Calculated properties

r²SCAN on HSE06 geometries gives a Sb-on-N substitution in aluminum nitride (charge +1, spin 1/2, about C3v symmetry, nucleus: Al with 3 N at 1.86 to 1.87 Å and 1 Sb at 2.39 Å, 2.39 Å from the atom with the most spin, mean of 3 alike) (remark: the isotropic part lacks core polarization) an isotropic ²⁷Al HFCC of -8.36 MHz and an axial part b of the aluminum-27 hyperfine interaction (A∥ = A_iso + 2b) of 1.67 MHz.
PBEsol on HSE06 geometries gives a N-on-O substitution paired with an Al vacancy in θ-alumina in #12 (charge +1, spin 1/2, on the Al site with 4 O at a mean 1.77 Å and the O site with 3 Al at a mean 1.83 Å, about C1 symmetry, nucleus: Al with 6 O at 1.83 to 2.07 Å, 3.12 Å from the atom with the most spin) (remark: the isotropic part lacks core polarization) an isotropic ²⁷Al HFCC of 23.8 MHz and an axial part b of the aluminum-27 hyperfine interaction (A∥ = A_iso + 2b) of 2.74 MHz.